a free-standing (112) film of 8 cation layers cut from tetragonal (P42/nmc) ZrO2, indexed on a 3.6 × 3.6 × 5.2 Å cell, with 3 NH3 taken up on each face per 37 Å² cell / PBEsol on r²SCAN+rVV10 geometries (remark: not checked against measurements) / bulk energy of the parent phase with respect to monoclinic P21/c bulk: 78.7 meV per cation
free-standing Hf₀.₅Zr₀.₅O₂ slab (parent phase: polar orthorhombic Pca21, orientation: (111), cation layers: 5), polar c axis, alternating Hf/Zr planes, 4 × (O → NH) per 45 Å² surface cell on each side / r²SCAN on r²SCAN+rVV10 geometries (remark: not checked against measurements) / bulk energy of the parent phase with respect to monoclinic P21/c bulk: 54.6 meV per cation
a free-standing (110) film of 7 cation layers cut from cubic (Fm-3m) HfO2, bare, held to its symmetry / PBEsol on r²SCAN+rVV10 geometries (remark: not checked against measurements) / bulk energy of the parent phase with respect to monoclinic P21/c bulk: 203.4 meV per cation